DFT results

Al2NP (R3m, No. 160), neutral P_Al defect (4-fold site), 28-atom host supercell, chemical potentials taken from the elemental phases
functional: r²SCAN
E_f: 2.57 eV

Au3AgIn (P3m1, No. 156), neutral Vac_In defect, 30-atom host supercell, chemical potentials taken from the elemental phases
functional: SevenNet-l3i5 (machine-learned potential)
E_f: 1.43 eV

4H-ZnS, neutral Vac_Zn defect (site 1 of 2), supercell of 32 atoms, under zinc-rich conditions
functional: PBE
E_f: 4.02 eV

NbTi3Si4 (Pmmm, No. 47), neutral Si_Ti defect (site 2 of 3), 32-atom host supercell, chemical potentials taken from the elemental phases
functional: PBE
remark: doubtful: it includes the strain energy of another functional's geometry
E_f: 1.31 eV

InGaZnO4 (R3m, No. 160), neutral Ga_In defect, 28-atom host supercell, chemical potentials taken from the elemental phases
functional: MACE-MPA-0 (machine-learned potential)
E_f: -0.15 eV

SnSSe (P-3m1), neutral Se-on-S antisite, 24-atom cell, from the pure elements
functional: PBE+D3(BJ)
E_f: 0.23 eV

Zn3SeTe2 (P3m1, No. 156), neutral Se_Te defect (site 2 of 4), 36-atom host supercell, chemical potentials taken from the elemental phases
functional: PBE
remark: doubtful: it includes the strain energy of another functional's geometry
E_f: -0.52 eV

fluorite CeO2, neutral O_i defect, supercell of 24 atoms, under cerium-rich conditions
functional: r²SCAN
remark: doubtful: it includes the strain energy of another functional's geometry
E_f: 7.66 eV

BAlAs2 (P-4m2, No. 115), neutral Vac_As defect, 32-atom host supercell, chemical potentials taken from the elemental phases
functional: MACE-MPA-0 (machine-learned potential)
E_f: 1.98 eV

Ba2SrTi3O9 (Amm2, No. 38), neutral Vac_Ti defect (site 1 of 3), 30-atom host supercell, chemical potentials taken from the elemental phases
functional: r²SCAN
remark: doubtful: it includes the strain energy of another functional's geometry
E_f: 15.97 eV

Zr3Ag4Ge2 (P31m, No. 157), neutral Vac_Ag defect (9-fold site), 27-atom host supercell, chemical potentials taken from the elemental phases
functional: WC
remark: doubtful: it includes the strain energy of another functional's geometry
E_f: 0.72 eV

TiSnS3Te (P3m1), neutral Ti vacancy, 24-atom cell, from the pure elements
functional: PBE+D3(BJ)
E_f: 4.13 eV

CsYO2 (P63/mmc, No. 194), neutral Li_i defect, 32-atom host supercell, chemical potentials taken from the elemental phases
functional: PBE
remark: doubtful: it includes the strain energy of another functional's geometry
E_f: 1.70 eV

In3Al3P4As2 (Cm, No. 8), neutral Al_In defect (next to 4 P), 36-atom host supercell, chemical potentials taken from the elemental phases
functional: PBE
remark: doubtful: it includes the strain energy of another functional's geometry
E_f: -0.89 eV

GaVC2 (R3m, No. 160), neutral Va_C defect (next to 1 Ga and 3 V), 28-atom host supercell, chemical potentials taken from the elemental phases
functional: PBE+rVV10L
remark: doubtful: it includes the strain energy of another functional's geometry
E_f: 1.55 eV

ZrTiSe4 (P2/m, No. 10), neutral Ti_i defect, 24-atom host supercell, chemical potentials taken from the elemental phases
functional: PET-OMat-S (machine-learned potential)
remark: doubtful: it includes the strain energy of another functional's geometry
E_f: -1.69 eV

Hg4ZnTe5 (Cm, No. 8), neutral Vac_Te defect (site 2 of 5), 30-atom host supercell, chemical potentials taken from the elemental phases
functional: PET-MAD-S 1.6 (machine-learned potential)
E_f: 1.57 eV

FeSi-type OsSi (P213, No. 198), neutral Vac_Os defect, supercell of 32 atoms, under osmium-rich conditions
functional: PBE
E_f: 0.73 eV

Cd3Hg3Se2Te4 (P1), neutral Te vacancy (next to 3 Cd and 1 Hg), 24-atom cell, from the pure elements
functional: PBEsol
E_f: 1.80 eV

LaRu2Si2 (I4/mmm, No. 139), neutral Vac_La defect, 25-atom host supercell, chemical potentials taken from the elemental phases
functional: PBEsol
E_f: 5.15 eV

Nb2CN (P-3m1, No. 164), neutral Vac_Nb defect, 36-atom host supercell, chemical potentials taken from the elemental phases
functional: revPBE
remark: doubtful: it includes the strain energy of another functional's geometry
E_f: 3.30 eV

Si-I, neutral Si_i defect, 54-atom host supercell, chemical potentials taken from the elemental phases
functional: PBE
E_f: 3.67 eV

rock-salt InTe, neutral Vac_Te defect, supercell of 32 atoms, under indium-rich conditions
functional: r²SCAN
E_f: 0.74 eV

KO4I (I41/a, No. 88), neutral Cu_i defect, 24-atom host supercell, chemical potentials taken from the elemental phases
functional: revPBE+D3(BJ)
remark: doubtful: it includes the strain energy of another functional's geometry
E_f: -0.57 eV

Al3BAs4 (R3m, No. 160), neutral Vac_Al defect (site 3 of 3), 32-atom host supercell, chemical potentials taken from the elemental phases
functional: PBEsol
remark: doubtful
E_f: 3.02 eV

GaAlP2 (R3m, No. 160), neutral Vac_Ga defect, 28-atom host supercell, chemical potentials taken from the elemental phases
functional: MACE-MPA-0 (machine-learned potential)
E_f: 2.80 eV

stannite-type Cu2CdSnSe4, neutral Sn_i defect, 32-atom host supercell, chemical potentials taken from the elemental phases
functional: PBEsol
E_f: 1.80 eV

TaWMo (I4mm, No. 107), neutral H_i defect, 27-atom host supercell, chemical potentials taken from the elemental phases
functional: PBEsol
remark: doubtful
E_f: 0.14 eV

GaSb (P3m1, No. 156), neutral Vac_Ga defect, supercell of 36 atoms, under gallium-rich conditions
functional: PBEsol
remark: doubtful: it includes the strain energy of another functional's geometry
E_f: 1.87 eV

ZrTaC2 (R-3m, No. 166), neutral Zr_Ta defect, 28-atom host supercell, chemical potentials taken from the elemental phases
functional: PBE
E_f: -0.39 eV

AgAl (P-6m2, No. 187), neutral Vac_Ag defect, biaxially strained by +0.8% in the (0001) plane, supercell of 36 atoms, silver-rich
functional: LDA
remark: doubtful: it includes the strain energy of another functional's geometry
E_f: 0.73 eV

Sn4GeSi7 (Pm, No. 6), neutral Vac_Si defect (site 5 of 7), 24-atom host supercell, chemical potentials taken from the elemental phases
functional: AM05
remark: doubtful: it includes the strain energy of another functional's geometry
E_f: 1.60 eV